{"compound": "MoI3 adsorbed on Mo/Si-terminated tetragonal MoSi2(110)", "method": "rev-vdW-DF2", "shortest Mo-Si distance (adsorbate Mo, surface Si) [Å]": 2.20, "minimum Mo-Mo bond length between adsorbate and surface [Å]": 3.08, "shortest I-Mo distance (adsorbate I, surface Mo) [Å]": 2.90, "longest Mo-I bond length in the adsorbate [Å]": 2.77}